We ran r2SCAN+rVV10 on La$_{6}$ScSe$_{8}$ (Fm$\bar{3}$m) and found that its reflectivity at 450 nm is 12 %, its reflectivity at 550 nm is 15 %, its reflectivity at 633 nm is 12 % and its reflectivity at 650 nm is 11 %. We ran r2SCAN+rVV10 on BaPd2Sb2 (I4/mmm) and found that its ρλ figure of merit along the worst transport axis is 37.6 ×10⁻¹⁶ Ω m². We ran DFT-r2SCAN on ZrFe$_{2}$P$_{2}$ (I4/mmm) and found that its interband contribution to ε$_{2}$ at 3 eV is 14 and its interband contribution to ε$_{2}$ at 5 eV is 11. We ran r2SCAN+U+rVV10 on K2CuVCl6 (C2) and found that its absolute value of the nuclear quadrupole coupling constant of copper is 8.21 MHz, its highest ν$_{NQR}$(Cu) is 4.30 MHz, its EFG tensor eigenvalue V$_{zz}$ for V is -7.07 ×10²¹ V/m², its asymmetry parameter of the electric field gradient at V is 0.37, its absolute value of the nuclear quadrupole coupling constant of vanadium is 8.89 MHz and its highest ν$_{NQR}$(V) is 1.88 MHz.